Simulation summary

amorphous In-Zn oxide (In:Zn = 1:5), O atom (neighbours Zn at 2.00 Å (which has 4 O), Zn at 2.00 Å (3 O), Zn at 2.14 Å (4 O), In at 2.22 Å (6 O); 3.25 Å from the defect) at an O vacancy (charge 0; the missing O was bonded to 4 Zn; nearest metals Zn at 1.6 Å, Zn at 1.8 Å, Zn at 1.8 Å, Zn at 2.2 Å and Zn at 2.7 Å), 1 eV broadening, energy scale calibrated to ZnO's measured peak by r2SCAN with a full core hole (remark: not checked against measurements; a learned potential made the glass; it may ionize in a larger cell) => O K-edge absorption cross section at the 1st of 3 peaks 0.89 Mb, O K-edge XAS peak cross-section (peak 2 of 3) 0.85 Mb, O K-edge absorption cross section at the 3rd of 3 peaks 0.55 Mb
α-Al2O3 (R-3c), C on Al's site next to La on Al's site, charge 0, spin 1/2, about C1 symmetry, nucleus: O with 3 Al at 1.79 to 1.84 Å, 2.45 Å from the atom with the most spin by hybrid DFT (HSE06) => net p-electron spin within the atom's projector augmented-wave sphere 0.024 electrons
ZnSe (zinc monoselenide), C substitutional on Zn (CZn), neutral, 1e20 defects/cm³, 300 K, relaxation-time approximation by PBEsol (partly with r2SCAN force constants) + T-matrix and Boltzmann transport (remark: the same calculation in r2SCAN missed its lab check; from a small supercell, whose images affect the defect strongly) => phonon frequency at 50% cumulative lattice thermal conductivity 1.1 THz, phonon MFP at 50% thermal conductivity accumulation 76 nm
antiferrodistortive strontium titanium trioxide, Co substitutional on Ti (CoTi), charge -2, spin 3/2, about Ci symmetry, nucleus: Ti with 6 O at 1.81 to 2.05 Å, 3.86 Å from the atom with the most spin, mean of 4 alike by DD-PBE0 on HSE06 geometries (remark: hardly checked against measurements for such a metal; some of the distortion may be the host's own) => isotropic HFCC of titanium-47 -1.25 MHz, ⁴⁷Ti anisotropic hyperfine coupling b (A∥ = a + 2b) -0.22 MHz
reaction Ti(cyclo[CCHCHCHCH])(CH3)2(Cp)* → Ti(CH3)2(Cp)* + cyclo[CCHCHCHCH]* on Si/Ti-terminated Ti5Si3(0001) by rev-vdW-DF2 (remark: this method puts whole depositions too far uphill; the program warned about an electronic state; an adsorbate's ring lies on the surface, and has nearly left its metal) => energy of reaction with all species adsorbed separately -1.84 eV
monoclinic HfO2(010) sandwiched between TiN(001) electrodes with an excess of 7.5 O atoms/nm², O on N's site (0.3 Å into the electrode from the electrode's outer plane; nearest its centre are O at 0.0 Å, Ti at 2.0 Å and Ti at 2.0 Å) in a stack by PBEsol on r2SCAN geometries (remark: atoms' shifts narrowly missed their lab check; one small model of the interface) => initial-state Ti 2p core-electron binding energy shift (ΔCEBE) induced by the defect on one atom lying 2.0 Å from its centre, the lower in value of 2 classes at that radius 0.04 eV, defect-induced Ti 2p core-level binding energy shift (initial-state approximation, single atom at 2.0 Å from the defect centre, higher-valued of 2 groups there) 0.31 eV, average initial-state Ti 2p BE shift due to the defect for 2 atoms 2.3 Å from its center 0.14 eV, average initial-state O 1s BE shift due to the defect for 2 atoms 2.7 Å from its center 0.06 eV, average initial-state N 1s BE shift due to the defect for 2 atoms 2.8 Å from its center -0.01 eV, mean initial-state N 1s core-level shift (CLS) in binding energy due to the defect for 2 atoms at 2.9 Å from its centre (lower in value of 2 inequivalent sets there) 0.04 eV
hydroxylated rutile SnO2(110), with 4.7 terminal OH and 4.7 bridging OH per nm², O atom (in C2H6GaO; bonded to H and Ga; accepting an H bond from O, donating an H bond to O) of the adsorbed product of the step O-GaEt2* + H2O → O-GaEt(OH)* + C2H6 (earlier: GaEt3 binds at O-H and loses Et as C2H6), coverage 0.78 per nm² by r2SCAN ΔSCF on r2SCAN+rVV10 geometries (remark: not checked against measurements; the product may have lower forms) => O 1s CLS relative to O coordinated to 2 H in an isolated H2O molecule -3.40 eV, O 1s XPS shift due to initial-state effects, relative to O with 2 bonded H neighbors in H2O vapor -0.22 eV, O 1s BE shift due to final-state effects, referenced to O with 2 bonded H neighbors in H2O vapor -3.18 eV
zinc blende Si0.5Ge0.5, Fe substitutional on Si (FeSi), an ordered alloy, charge -1, spin 5/2, about Td symmetry, nucleus: Si with 4 Ge at 2.39 to 2.40 Å, 3.93 Å from the atom with the most spin, mean of 12 alike by hybrid DFT (HSE06) (remark: the ground state is unsure; the isotropic part lacks core polarization) => isotropic hyperfine constant a(²⁹Si) -4.13 MHz, anisotropic part b of the silicon-29 hyperfine interaction (where A∥ = a + 2b) -0.72 MHz